Calculated properties

At the DFT-PBEsol level, CaYRh4Sn2 (P-6m2) shows a bulk modulus of 91 GPa.

According to MACE-MPA-0 (machine-learned potential), HfZr2SnO8 (P-42m) has a formation energy of -3.1 eV/atom.

According to DFT (LDA), Ta2NiSi2 (C2/m) has a calculated band gap of 0.0 eV.

At the DFT-PBEsol level, the (100) surface of LiAgSO4 (I-4) (film thickness 5.1 Å) shows a surface energy of 0.3 J/m2.

At the vdW-DF3-opt1 level, D022 TaAl3 (I4/mmm) shows a density of states within about 0.4 eV of the Fermi level of 0.179 states/eV per atom.

According to DFT-PBEsol, Pd substituting for Co (next to 4 Co and 8 Ni) in WCo3Ni4 (I4/mmm) (1 in 12) has a substitution energy of 0.1 eV.

At the DFT (r2SCAN) level, a neutral Pt vacancy (site 3 of 5) in MnPt14Pd (P4/mmm) (32-atom simulation cell, with respect to the elemental phases) shows a formation energy of 1.2 eV.

At the HSE12s level, the (100) surface of Fe3Pt2Ni (C2/m) (film thickness 12.8 Å) (remark: doubtful: it includes the strain energy of another functional's geometry) shows a surface energy of 1.3 J/m2.